crystal, space group, case, method, minimum B-Si distance [angstrom], minimum B-V distance [angstrom], B offset from the nearest ideal Si position [angstrom], B hop length [angstrom]
VSi2, P6222, "B migration by the interstitial mechanism, at the highest saddle for diffusion in three dimensions, B next to 3 Si and 3 V", r²SCAN, 1.82, 1.84, 1.16, 3.08